ordered ZnS0.4Se0.6 (Imm2), uniaxial strain ε = -2.4% along [010] / r²SCAN / E_strained − E_unstrained: 3.530 meV per atom / uniaxial stress (tension positive): -2.217 GPa
SnPb2O4 (P1), biaxially strained by +3% in the (001) plane / rVV10 / E_strained − E_unstrained: 8.485 meV per atom / mean in-plane stress σ_∥ (positive = tensile): 2.469 GPa